{"compound": "Mo2Ta4Zr2Si3Ge", "space_group": "C2, No. 5", "method": "MS-PBEl", "remark": "doubtful: it includes the strain energy of another functional's geometry", "energy of mixing from ZrTa2MoSi2 and ZrTa2MoGe2 in the Fmm2 structure [meV/atom]": -0.194}